DFT results

EAM (force field) gives Ta3Ni4 [#139] (remark: doubtful: it relaxed to a cell whose proportions differ from the given one's by over 8%) a V/N of 13.5 Å^3/atom.
DFT-r2SCAN gives TaNbMn [#74] (AFM stacking of FM (001) layers) a net spin moment of 0.00 μB/atom.
DFT-PBEsol gives ordered Mg0.6Zn0.4Te [#8] an effective mass of electrons of 0.14 m0.
HSE06+D3 gives C5H4As2O3Se2 [P-1] (at 2 GPa) a density of 3.142 g/cm3, an average distance from each atom to its closest neighbor of 1.426 Å and a mean bond length between the As site and its 2 nearest neighbours of 1.512 Å.